Relaxed structures from a DFT study of Cr at the Σ3 (110) twist grain boundary in bcc Mo

They can include metastable forms and reference structures, such as a clean host or a free molecule. Learned potentials proposed many of the starting structures, and made any amorphous part.

A slab (CrMo155, net moment 2.4 μB), relaxed in r2SCAN with the first 24 atoms held:
156
Lattice="7.7178 5.4573 0 -7.7178 5.4573 0 0 0 39.62" pbc="T T F"
Mo 1.286 2.173 17.513
Mo -3.873 4.019 17.513
Mo 3.845 4.019 17.513
Mo -6.432 4.901 17.513
Mo 1.286 4.902 17.513
Mo -3.873 6.747 17.513
Mo 3.845 6.748 17.513
Mo 1.286 7.63 17.513
Mo -1.294 3.096 17.575
Mo -1.294 5.824 17.575
Mo 6.424 5.825 17.575
Mo -1.294 8.553 17.575
Mo 2.565 3.096 19.814
Mo -5.153 5.824 19.814
Mo 2.565 5.825 19.814
Mo 2.565 8.553 19.814
Mo -0.017 2.171 19.882
Mo -2.57 4.021 19.882
Mo 5.148 4.021 19.882
Mo -0.017 4.9 19.882
Mo -2.57 6.75 19.882
Mo 5.148 6.75 19.882
Mo -0.017 7.628 19.882
Mo -0.017 10.357 19.882
Mo -0.008 1.278 6.5
Mo -2.579 2.185 6.5
Mo 2.565 3.096 6.501
Mo -0.008 4.007 6.5
Mo -2.58 4.914 6.5
Mo 5.138 4.914 6.5
Mo -5.153 5.825 6.501
Mo 2.565 5.825 6.501
Mo -0.008 6.736 6.5
Mo -2.58 7.642 6.5
Mo 2.565 8.553 6.501
Mo -0.008 9.464 6.5
Mo 1.279 2.187 8.619
Mo -1.294 3.096 8.621
Mo -3.866 4.006 8.619
Mo 3.852 4.006 8.619
Mo -6.439 4.915 8.619
Mo 1.279 4.915 8.619
Mo -1.294 5.825 8.621
Mo 6.424 5.825 8.621
Mo -3.866 6.734 8.619
Mo 3.852 6.734 8.619
Mo 1.279 7.644 8.619
Mo -1.294 8.553 8.621
Mo -0.009 1.277 10.858
Mo -2.579 2.187 10.858
Mo 2.565 3.096 10.859
Mo -0.008 4.005 10.858
Mo -2.579 4.915 10.858
Mo 5.139 4.915 10.858
Mo -5.153 5.825 10.859
Mo 2.565 5.825 10.859
Mo -0.009 6.734 10.858
Mo -2.579 7.644 10.858
Mo 2.565 8.553 10.859
Mo -0.008 9.463 10.858
Mo 1.277 2.183 13.091
Mo -1.294 3.096 13.097
Mo -3.865 4.008 13.09
Mo 3.853 4.008 13.09
Mo -6.44 4.912 13.091
Mo 1.277 4.912 13.091
Mo -1.294 5.825 13.097
Mo 6.424 5.825 13.097
Mo -3.865 6.737 13.091
Mo 3.853 6.737 13.09
Mo 1.277 7.641 13.091
Mo -1.294 8.553 13.097
Mo -0.009 1.279 15.316
Mo -2.578 2.184 15.316
Mo 2.565 3.096 15.305
Mo -0.009 4.008 15.316
Mo -2.578 4.913 15.316
Mo 5.139 4.913 15.316
Mo -5.152 5.825 15.305
Mo 2.565 5.824 15.304
Mo -0.009 6.736 15.316
Mo -2.578 7.641 15.316
Mo 2.565 8.553 15.304
Mo -0.009 9.465 15.316
Mo 1.281 1.279 22.078
Mo -1.293 3.096 22.087
Mo 1.281 4.008 22.079
Mo -3.868 4.913 22.076
Mo 3.85 4.914 22.076
Mo -1.294 5.825 22.09
Mo 6.424 5.825 22.091
Mo 1.281 6.737 22.078
Mo -3.869 7.642 22.079
Mo 3.849 7.641 22.078
Mo -1.294 8.552 22.088
Mo 1.281 9.465 22.079
Mo -0.005 2.184 24.306
Mo 2.567 3.098 24.296
Mo -2.581 4.008 24.306
Mo 5.137 4.008 24.308
Mo -0.006 4.911 24.305
Mo -5.153 5.825 24.3
Mo 2.565 5.824 24.3
Mo -2.582 6.736 24.305
Mo 5.137 6.738 24.305
Mo -0.005 7.641 24.306
Mo 2.566 8.554 24.299
Mo -0.007 10.368 24.302
Mo 1.281 1.276 26.527
Mo -1.295 3.097 26.538
Mo 1.28 4.003 26.538
Mo -3.865 4.914 26.538
Mo 3.85 4.916 26.532
Mo -1.294 5.824 26.535
Mo 6.426 5.826 26.537
Mo 1.281 6.733 26.531
Mo -3.869 7.642 26.536
Mo 3.85 7.645 26.535
Mo -1.293 8.553 26.533
Mo 1.282 9.463 26.538
Mo -0.007 2.184 28.771
Mo 2.564 3.094 28.759
Mo -2.579 4.006 28.766
Mo 5.139 4.006 28.759
Mo -0.007 4.919 28.76
Mo -5.153 5.826 28.77
Mo 2.569 5.829 28.765
Mo -2.577 6.736 28.763
Mo 5.136 6.733 28.763
Mo -0.01 7.638 28.767
Mo 2.565 8.549 28.759
Mo -0.006 10.374 28.761
Mo 1.279 1.276 31.014
Mo -1.277 3.089 30.981
Mo 1.283 4.013 31.005
Mo -3.882 4.922 30.982
Mo 3.848 4.912 30.996
Mo -1.306 5.808 31.028
Mo 6.418 5.817 31.008
Mo 1.279 6.734 30.991
Mo -3.86 7.65 31.009
Mo 3.864 7.66 31.028
Mo -1.29 8.555 30.995
Mo 1.276 9.455 31.005
Mo -0.019 2.203 33.106
Mo 2.567 3.101 33.125
Mo 5.138 4.006 33.137
Mo 0.037 4.941 33.13
Mo -5.139 5.807 33.107
Mo 2.563 5.814 33.14
Mo 5.13 6.69 33.129
Mo -2.571 6.778 33.128
Mo -0.004 7.653 33.139
Mo 2.522 8.526 33.131
Mo -0.008 10.365 33.125
Cr -2.579 4.005 33.163

A slab (CrMo155), relaxed in r2SCAN with the first 24 atoms held:
156
Lattice="7.7178 5.4573 0 -7.7178 5.4573 0 0 0 39.62" pbc="T T F"
Mo 1.286 2.173 17.513
Mo -3.873 4.019 17.513
Mo 3.845 4.019 17.513
Mo -6.432 4.901 17.513
Mo 1.286 4.902 17.513
Mo -3.873 6.747 17.513
Mo 3.845 6.748 17.513
Mo 1.286 7.63 17.513
Mo -1.294 3.096 17.575
Mo -1.294 5.824 17.575
Mo 6.424 5.825 17.575
Mo -1.294 8.553 17.575
Mo 2.565 3.096 19.814
Mo -5.153 5.824 19.814
Mo 2.565 5.825 19.814
Mo 2.565 8.553 19.814
Mo -0.017 2.171 19.882
Mo -2.57 4.021 19.882
Mo 5.148 4.021 19.882
Mo -0.017 4.9 19.882
Mo -2.57 6.75 19.882
Mo 5.148 6.75 19.882
Mo -0.017 7.628 19.882
Mo -0.017 10.357 19.882
Mo -0.008 1.278 6.5
Mo -2.58 2.185 6.5
Mo 2.565 3.096 6.501
Mo -0.008 4.007 6.5
Mo -2.579 4.913 6.5
Mo 5.138 4.913 6.5
Mo -5.153 5.824 6.501
Mo 2.565 5.824 6.501
Mo -0.008 6.736 6.5
Mo -2.58 7.642 6.5
Mo 2.566 8.553 6.501
Mo -0.008 9.464 6.5
Mo 1.279 2.186 8.619
Mo -1.294 3.096 8.621
Mo -3.866 4.005 8.619
Mo 3.852 4.005 8.619
Mo -6.439 4.915 8.619
Mo 1.279 4.915 8.619
Mo -1.293 5.825 8.621
Mo 6.424 5.824 8.621
Mo -3.866 6.734 8.619
Mo 3.852 6.734 8.619
Mo 1.279 7.644 8.619
Mo -1.294 8.553 8.621
Mo -0.008 1.276 10.858
Mo -2.579 2.186 10.858
Mo 2.565 3.096 10.859
Mo -0.008 4.005 10.858
Mo -2.579 4.915 10.858
Mo 5.139 4.915 10.858
Mo -5.153 5.824 10.859
Mo 2.565 5.824 10.859
Mo -0.008 6.734 10.858
Mo -2.579 7.644 10.858
Mo 2.565 8.553 10.859
Mo -0.009 9.462 10.858
Mo 1.277 2.183 13.091
Mo -1.293 3.096 13.097
Mo -3.864 4.008 13.09
Mo 3.853 4.008 13.091
Mo -6.44 4.912 13.091
Mo 1.277 4.912 13.091
Mo -1.293 5.825 13.097
Mo 6.424 5.824 13.097
Mo -3.864 6.737 13.091
Mo 3.853 6.737 13.091
Mo 1.277 7.641 13.091
Mo -1.293 8.553 13.097
Mo -0.009 1.279 15.316
Mo -2.578 2.184 15.316
Mo 2.565 3.096 15.305
Mo -0.009 4.008 15.316
Mo -2.578 4.913 15.316
Mo 5.139 4.913 15.316
Mo -5.152 5.824 15.305
Mo 2.565 5.825 15.304
Mo -0.009 6.736 15.316
Mo -2.578 7.641 15.316
Mo 2.565 8.553 15.304
Mo -0.009 9.465 15.316
Mo 1.281 1.279 22.078
Mo -1.294 3.096 22.089
Mo 1.281 4.008 22.078
Mo -3.868 4.913 22.078
Mo 3.849 4.913 22.078
Mo -1.294 5.825 22.089
Mo 6.424 5.825 22.089
Mo 1.281 6.737 22.078
Mo -3.868 7.641 22.078
Mo 3.849 7.641 22.078
Mo -1.294 8.553 22.089
Mo 1.281 9.465 22.078
Mo -0.006 2.183 24.304
Mo 2.565 3.096 24.299
Mo -2.581 4.008 24.305
Mo 5.136 4.009 24.304
Mo -0.006 4.912 24.305
Mo -5.152 5.825 24.299
Mo 2.565 5.824 24.299
Mo -2.581 6.737 24.305
Mo 5.136 6.737 24.305
Mo -0.006 7.641 24.305
Mo 2.565 8.553 24.299
Mo -0.006 10.37 24.305
Mo 1.28 1.275 26.534
Mo -1.295 3.094 26.535
Mo 1.279 4.003 26.535
Mo -3.868 4.916 26.532
Mo 3.851 4.918 26.534
Mo -1.294 5.825 26.533
Mo 6.424 5.825 26.537
Mo 1.281 6.734 26.532
Mo -3.866 7.647 26.535
Mo 3.85 7.644 26.532
Mo -1.292 8.555 26.535
Mo 1.28 9.462 26.532
Mo -0.015 2.176 28.77
Mo 2.565 3.096 28.76
Mo -2.578 4.002 28.759
Mo 5.146 4.016 28.77
Mo -0.008 4.914 28.76
Mo -5.156 5.825 28.757
Mo 2.569 5.824 28.757
Mo -2.579 6.736 28.76
Mo 5.151 6.726 28.777
Mo -0.009 7.647 28.759
Mo 2.565 8.553 28.756
Mo -0.021 10.381 28.777
Mo 1.254 1.268 30.991
Mo -1.294 3.07 30.991
Mo 1.278 4.003 30.996
Mo -3.868 4.914 30.997
Mo 3.877 4.925 30.991
Mo -1.294 5.825 30.996
Cr 6.425 5.825 30.998
Mo 1.28 6.736 30.997
Mo -3.866 7.646 30.996
Mo 3.863 7.635 30.988
Mo -1.293 8.579 30.991
Mo 1.267 9.472 30.988
Mo -0.022 2.167 33.095
Mo 2.565 3.096 33.101
Mo -2.582 4.001 33.115
Mo 5.152 4.026 33.095
Mo -0.008 4.914 33.108
Mo -5.157 5.819 33.115
Mo 2.57 5.831 33.115
Mo -2.58 6.736 33.108
Mo 5.158 6.719 33.077
Mo -0.006 7.648 33.114
Mo 2.565 8.554 33.114
Mo -0.029 10.389 33.076
